First-principles data

Cd8TeSe7 (P3m1) | PW91 (remark: doubtful: it includes the strain energy of another functional's geometry) | formation energy referenced to the P63mc phases of CdTe and CdSe: 5.397 meV per atom